Calculated properties

* amorphous In-Ga oxide (In:Ga = 1:2), O atom (bonded to 1 In and 2 Ga; 3.19 Å from the defect) at an O vacancy (charge +2; the missing O was bonded to 1 In and 2 Ga; nearest metals Ga at 2.0 Å, Ga at 2.3 Å, In at 2.5 Å, Ga at 2.9 Å and Ga at 3.1 Å): LAK on r2SCAN geometries (remark: such values missed their lab check; a learned potential made the glass) ¹⁷O quadrupolar coupling constant C_Q 5.96 MHz
* amorphous In-Ga-Zn-O (In:Ga:Zn = 1:2:1), O atom (bonded to 1 In and 2 Ga; to 2 Ga and 1 Zn without the defect; 3.03 Å from the defect) at interstitial H (charge +1; as a hydroxyl; nearest metals Ga at 2.5 Å, Zn at 2.5 Å, Zn at 2.6 Å, In at 2.8 Å and Ga at 3.0 Å): LAK on r2SCAN geometries (remark: such values missed their lab check; a learned potential made the glass) ¹⁷O quadrupolar coupling constant C_Q 5.63 MHz
* amorphous In-Ga-Zn-O (In:Ga:Zn = 4:1:1), O atom (bonded to 1 In, 1 Ga and 1 Zn; 3.24 Å from the defect) at an O vacancy holding one H (charge -1; as H on metal; the missing O was bonded to 3 In and 1 Zn; nearest metals In at 1.9 Å, Zn at 2.2 Å, In at 2.3 Å, In at 2.5 Å and Ga at 3.2 Å): r2SCAN meta-GGA (remark: such values missed their lab check; a learned potential made the glass; it may ionize in a larger cell; metals trap two of the electrons, and in HSE06 such forms are almost never as stable as charge +1) ¹⁷O quadrupolar coupling constant C_Q 5.07 MHz, quadrupole asymmetry parameter η 0.43
* amorphous In-Ga-Zn oxide (In:Ga:Zn = 1:3:6), O atom (bonded to 1 Ga and 2 Zn at 1.83 to 1.99 Å), defect-free, quenched sample 8: r2SCAN with semicore states (remark: such values missed their lab check; a learned potential made the glass) ¹⁷O quadrupolar coupling constant C_Q 4.07 MHz
* amorphous In-Ga-Zn-O (In:Ga:Zn = 1:4:1), O atom (bonded to 1 In, 1 Ga and 1 Zn; 3.40 Å from the defect) at interstitial H (charge -1; as H on metal; nearest metals In at 1.9 Å, Ga at 1.9 Å, Zn at 2.6 Å, Ga at 2.8 Å and Zn at 3.1 Å): LAK on r2SCAN geometries (remark: such values missed their lab check; a learned potential made the glass; usually not the lowest form at this charge; includes a lasting rearrangement of the glass) ¹⁷O quadrupolar coupling constant C_Q 5.24 MHz
* amorphous gallium-zinc oxide (1:5 Ga:Zn), O atom (bonded to 4 Zn; to 3 Zn without the defect; 2.79 Å from the defect) at interstitial H (charge -1; as H on metal; nearest metals Zn at 1.6 Å, Zn at 1.7 Å, Ga at 3.3 Å, Zn at 3.4 Å and Zn at 3.5 Å): HSE06 on r2SCAN geometries (remark: such values missed their lab check; a learned potential made the glass; usually not the lowest form at this charge; includes a lasting rearrangement of the glass) ¹⁷O quadrupolar coupling constant C_Q 1.39 MHz
* amorphous In-Ga-Zn-O (In:Ga:Zn = 10:1:1), O atom (bonded to 2 In, 1 Ga and 1 Zn; 2.92 Å from the defect) at an O vacancy with one H 2.7 Å away (charge -1; as H on metal; the missing O was bonded to 3 In; the metals nearest to the vacant site are Ga at 1.6 Å, In at 2.1 Å, In at 2.1 Å, In at 2.2 Å and In at 3.9 Å): HSE06 on r2SCAN geometries (remark: such values missed their lab check; a learned potential made the glass; it may ionize in a larger cell; metals trap two of the electrons, and in HSE06 such forms are almost never as stable as charge +1) ¹⁷O quadrupolar coupling constant C_Q 2.70 MHz
* amorphous Ga2O3, O atom (bonded to 3 Ga; 3.01 Å from the defect) at an O vacancy (charge 0; the missing O was bonded to 3 Ga; nearest metals Ga at 1.4 Å, Ga at 1.5 Å, Ga at 2.8 Å, Ga at 3.2 Å and Ga at 3.3 Å): LAK on r2SCAN geometries (remark: such values missed their lab check; a learned potential made the glass) ¹⁷O quadrupolar coupling constant C_Q 4.24 MHz
* amorphous gallium-zinc oxide (1:1 Ga:Zn), O atom (bonded to 1 Ga and 3 Zn at 1.91 to 2.08 Å), defect-free quenched configuration #7: r2SCAN with semicore states (remark: such values missed their lab check; a learned potential made the glass) ¹⁷O quadrupolar coupling constant C_Q 1.66 MHz
* amorphous indium-gallium oxide (2:1 In:Ga), O atom (bonded to 1 In and 2 Ga; to 2 In and 2 Ga without the defect; 3.88 Å from the defect) at an O vacancy (charge 0; the missing O was bonded to 1 In and 2 Ga; nearest metals In at 1.5 Å, Ga at 1.9 Å, In at 3.2 Å, Ga at 3.2 Å and Ga at 3.4 Å): HSE06 on r2SCAN geometries (remark: such values missed their lab check; a learned potential made the glass; includes a lasting rearrangement of the glass) ¹⁷O quadrupolar coupling constant C_Q 4.71 MHz
* amorphous In-Ga oxide (In:Ga = 1:5), O atom (bonded to 2 Ga; to 1 In and 2 Ga without the defect; 3.09 Å from the defect) at an O vacancy holding one H (charge +1; as H on metal; the missing O was bonded to 1 In and 2 Ga; nearest metals Ga at 1.6 Å, In at 2.3 Å, Ga at 2.7 Å, Ga at 2.9 Å and Ga at 3.2 Å): r2SCAN meta-GGA (remark: such values missed their lab check; a learned potential made the glass; includes a lasting rearrangement of the glass) ¹⁷O quadrupolar coupling constant C_Q 5.15 MHz, quadrupole asymmetry parameter η 0.64
* amorphous In-Ga-Zn-O (In:Ga:Zn = 2:1:3), O atom (bonded to 2 In and 2 Zn; 2.67 Å from the defect) at an O vacancy holding two H (charge +2; as one H on metal and a hydroxyl; the missing O was bonded to 3 In and 1 Zn; nearest metals In at 2.0 Å, Zn at 2.3 Å, In at 2.4 Å, In at 2.8 Å and Zn at 2.8 Å): r2SCAN meta-GGA (remark: such values missed their lab check; a learned potential made the glass) ¹⁷O quadrupolar coupling constant C_Q -2.30 MHz, quadrupole asymmetry parameter η 0.66
* amorphous indium-zinc oxide (1:1 In:Zn), O atom (bonded to 4 Zn; 3.51 Å from the defect) at an O vacancy with one H 2.0 Å away (charge -1; as H on metal; the missing O was bonded to 1 In and 3 Zn; the metals nearest to the vacant site are In at 1.6 Å, Zn at 1.9 Å, Zn at 2.1 Å, Zn at 2.6 Å and Zn at 3.3 Å): LAK on r2SCAN geometries (remark: such values missed their lab check; a learned potential made the glass; it may ionize in a larger cell; metals trap two of the electrons, and in HSE06 such forms are almost never as stable as charge +1) ¹⁷O quadrupolar coupling constant C_Q 2.44 MHz
* amorphous In-Ga-Zn-O (In:Ga:Zn = 5:1:3), O atom (bonded to 3 In and 1 Zn; 3.43 Å from the defect) at two interstitial H from a split H2 (charge 0; as one H on metal and a hydroxyl; the metals nearest to either H are Zn at 1.7 Å, Zn at 2.0 Å, In at 2.5 Å, In at 2.6 Å and In at 2.6 Å): LAK on r2SCAN geometries (remark: such values missed their lab check; a learned potential made the glass) ¹⁷O quadrupolar coupling constant C_Q 1.71 MHz
* amorphous indium-zinc oxide (5:1 In:Zn), O atom (bonded to 3 In and 1 Zn; 3.15 Å from the defect) at an O vacancy (charge +2; the missing O was bonded to 1 In and 2 Zn; nearest metals Zn at 2.0 Å, Zn at 2.1 Å, In at 2.3 Å, Zn at 3.2 Å and In at 3.6 Å): r2SCAN meta-GGA (remark: such values missed their lab check; a learned potential made the glass) ¹⁷O quadrupolar coupling constant C_Q 5.17 MHz, quadrupole asymmetry parameter η 0.53
* amorphous In-Ga-Zn-O (In:Ga:Zn = 2:3:1), O atom (bonded to 2 In and 1 Zn at 1.99 to 2.05 Å), defect-free quenched configuration #4: LAK on r2SCAN geometries (remark: such values missed their lab check; a learned potential made the glass) ¹⁷O quadrupolar coupling constant C_Q 5.37 MHz